Computed values

Within r2SCAN+rVV10, the (001) surface of BeCl2 [Cmce] is found to have an E_surf of 0.12 J/m^2.
Within r2SCAN meta-GGA, the NaCaMgAlS4 (1 1 0) surface [Pc] is found to have an E_surf of 0.49 J/m^2.
Within DFT (PBEsol), the Hf5Ir3B (21-30) surface [P6_3/mcm] is found to have an E_surf of 2.25 J/m^2.
the half-Heusler LuNiSb (1 0 0) surface (spin-unpolarized) was studied in r2SCAN meta-GGA (remark: may be polar), where its E_surf equals 1.46 J/m^2.
the KSn2Br5 (1 1 4) surface [I4/mcm] was studied in r2SCAN+rVV10, where its E_surf equals 0.21 J/m^2.
Within r2SCAN meta-GGA, the Cu2ZnGaSi2P3S3 (0001) surface [P3_1] is found to have an E_surf of 0.80 J/m^2.
Within r2SCAN+D4, the Hf3C2 (10-13) surface [P-3m1] is found to have an E_surf of 2.14 J/m^2.
the CoNiP6 (0 1 0) surface [C2/m] (spin-unpolarized) was studied in r2SCAN meta-GGA, where its E_surf equals 1.04 J/m^2.
Within DFT (PBEsol), the HfNb3C4 (01-13) surface [P-3m1] is found to have an E_surf of 2.62 J/m^2.
Within r2SCAN meta-GGA, the BeAl2S4 (2 1 0) surface [Fd-3m] is found to have an E_surf of 0.70 J/m^2.
Within r2SCAN meta-GGA, the Y2NiRh (3 3 1) surface [Fm-3m] (spin-unpolarized) is found to have an E_surf of 1.31 J/m^2.
the Zn2ZrTiN4 (1 0 2) surface [Pc] was studied in r2SCAN meta-GGA, where its E_surf equals 1.26 J/m^2.
the LaCuO3 (1 0 -1) surface [P2_1/c] was studied in r2SCAN+U, where its E_surf equals 0.85 J/m^2.
Within r2SCAN meta-GGA, the Zn10PbSn (3 1 0) surface [I4_1/amd] is found to have an E_surf of 0.52 J/m^2.
the magnesium orthovanadate (1 1 0) surface [Cmce] was studied in r2SCAN meta-GGA, where its E_surf equals 1.03 J/m^2.
Within r2SCAN meta-GGA, the ErZrRuIr (1 1 1) surface [F-43m] is found to have an E_surf of 2.09 J/m^2.